DFT results

hexagonal Hf (space group P6_3/mmc), Cl_i diffusion
functional: RPBE on rescaled r2SCAN geometries
remark: not checked against measurements
migration barrier for diffusion in three dimensions (without zero-point energy): 2.01 eV
migration barrier for diffusion in three dimensions (with zero-point energy from r2SCAN): 1.99 eV

unsupported monolayer graphene, one impact of a neutral 50 eV Ar atom, incident axis tilted 75° from the surface normal, two top-layer C atoms 1.77 and 1.39 Å off axis, slab T = 0 K
functional: r2SCAN molecular dynamics
remark: not checked against measurements; one trajectory, not a mean
kinetic energy of the reflected Ar: 45.62 eV
share of its energy that the reflected Ar keeps: 91.2 %
exit angle of the reflected Ar (from the normal): 76 degrees
scattering angle of the reflected Ar (from its incident direction): 29 degrees

tetragonal Al3Ti (space group I4/mmm), D0₂₂-type, [010] shear on (001), only the resolved shear stress nonzero
functional: r2SCAN meta-GGA
strain energy (at 1.4% shear strain): 1.0 meV/atom
strain energy (at 3.5% shear strain): 6.3 meV/atom
strain energy (at 7% shear strain): 24.8 meV/atom
strain energy (at 10.5% shear strain): 54.8 meV/atom
strain energy (at 14% shear strain): 94.6 meV/atom
strain energy (at 17.5% shear strain): 141.8 meV/atom

extra Y atom in amorphous sp²-bonded BN, EF at midgap
functional: PBEsol on r2SCAN geometries
remark: not checked against measurements; the glass is a bond-switching model
most stable charge state: 1 e

atomic N adsorbed on chlorinated α-Al2O3(0001), with 5.1 terminal Cl and 5.1 bridging OH per nm², coverage 0.73 per nm², reacted: NHCl (with HCl from the surface, on Al)
functional: rev-vdW-DF2//r2SCAN+rVV10
remark: not checked against measurements; other products may be lower
reactive adsorption energy from the gas (negative if exothermic): -2.35 eV

zincblende InP, oxygen dopant on a phosphorus site adjacent to an oxygen dopant on a phosphorus site (O_P–O_P), charge +2, C2v symmetry, local vibrational mode: the 6th highest of 6, shared by the defect's O and O, in a phonon gap
functional: r2SCAN meta-GGA
remark: the structure may be metastable in r2SCAN
share of the mode's kinetic energy (on the other of the defect's two O): 0.35
share of the mode's kinetic energy (on one of the defect's two O): 0.35
share of the mode's kinetic energy (on an In 2.19 Å from the defect's O): 0.13
share of the mode's kinetic energy (on an In 2.22 Å from the defect's O, the highest in share of 4 such): 0.03
share of the mode's kinetic energy (on an In 2.22 Å from the defect's O, the 2nd highest in share of 4 such): 0.03
share of the mode's kinetic energy (on an In 2.22 Å from the defect's O, the 3rd highest in share of 4 such): 0.03

the gas-phase ligand exchange WH2Cp2 + BCl3 → WHCp2Cl + BHCl2
functional: PBE0-D3(BJ)//ωB97X-D3(BJ)
remark: not checked against measurements
reaction enthalpy at 298 K: 10.9 kJ/mol

monoclinic HfO2, aluminum dopant on a hafnium site adjacent to a tungsten dopant on a hafnium site (Al_Hf–W_Hf), charge -2, spin 3/2, about C1 symmetry, nucleus: O with 3 Hf at 2.07 to 2.12 Å, 2.8 Å from the atom with the most spin
functional: HSE06 hybrid DFT
isotropic ¹⁷O hyperfine coupling a: -11.4 MHz
axial ¹⁷O hyperfine coupling b (A∥ = a + 2b): -1.61 MHz
quadrupole coupling eQVzz/h of ¹⁷O: 1.97 MHz
field-gradient asymmetry η: 0.41
net spin on the atom (in its Voronoi cell): 0.051 electrons
net s spin on the atom (in its PAW sphere): 0.004 electrons

gallium zinc oxide (amorphous, 1 Ga per 5 Zn), Zn atom (neighbours O at 1.91, 1.95 and 1.99 Å; H at 1.78 Å; nearest metal Zn at 2.88 Å; 1.78 Å from the defect) at an O vacancy holding one H (charge +1; as H on metal; the missing O was bonded to 4 Zn; nearest metals Zn at 1.6 Å, Zn at 2.0 Å, Zn at 2.1 Å, Zn at 2.9 Å and Zn at 3.5 Å)
functional: r2SCAN meta-GGA
remark: such values missed their lab check; a learned potential made the glass
quadrupole coupling C_Q of ⁶⁷Zn: -15.9 MHz
field-gradient asymmetry η: 0.83

cubic CSi (space group F-43m), interstitial F at the Si-core 90° Lomer dislocation, Burgers vector 1/2⟨110⟩, line along ⟨110⟩, glide plane (001), core structure: 5/7 ring, one defect per 12.3 Å of line
functional: HSE06 on r2SCAN geometries
remark: not checked against measurements; the crystal between the cell's cores is strongly sheared
most stable charge state (at the core, Fermi level at mid-gap): 1 e
most stable charge state (in the bulk, Fermi level at mid-gap): 1 e
transition level above the bulk valence band (+1/0, at the core): 1.84 eV
transition level above the bulk valence band (+1/-1, in the bulk): 1.15 eV

HfZrO4 (space group Pc), La on Hf's site next to W on Hf's site, polar orthorhombic phase, Hf and Zr in alternate (001) planes, charge -1, spin 1, about C1 symmetry, nucleus: W with 7 O at 2.02 to 2.19 Å, part of the defect and with the most spin
functional: HSE06 hybrid DFT
remark: transition-metal guests' couplings missed their lab check; much of the isotropic part may be the PAW potential's error; the PAW potential made test molecules' isotropic parts too large; the orbital term is left out, and may be large; the isotropic part lacks core polarization; in a test radical the isotropic part was over 25% off the all-electron value
principal ¹⁸³W hyperfine value (smallest in size): -166 MHz
principal ¹⁸³W hyperfine value (middle in size): -189 MHz
principal ¹⁸³W hyperfine value (largest in size): -193 MHz

amorphous SiO2 with 4.1 F per nm², etch step (*O)SiF3 + ClF3(g) → *OClF2 + SiF4(g) (ClF3 breaking the last Si-O back bond; once the site has reacted with 2 HF), at the Si that starts bonded to F at 1.56, F at 1.57, F at 1.57 and O at 1.60 Å, whose 1.60 Å bond breaks, 1.45 nm² cell
functional: transition-state theory on r2SCAN+rVV10
remark: this method missed its lab check on barriers; a lower path may exist; one patch of a glass that a learned potential made; one site of one small amorphous model; the surface is metastable, as it has a lower form
log10 of the rate of crossing the barrier in s⁻¹ (from the gas at 1 Torr, per free site, 25 °C): -12.2
log10 of the rate of crossing the barrier in s⁻¹ (from the gas at 1 Torr, per free site, 250 °C): -7.2
log10 of the rate of crossing the barrier in s⁻¹ (from the gas at 1 Torr, per free site, 600 °C): -4.3
log10 of the rate constant of crossing the barrier in s⁻¹ (from the adsorbed state, 25 °C): -8.2
log10 of the rate constant of crossing the barrier in s⁻¹ (from the adsorbed state, 250 °C): -0.2
log10 of the rate constant of crossing the barrier in s⁻¹ (from the adsorbed state, 600 °C): 4.0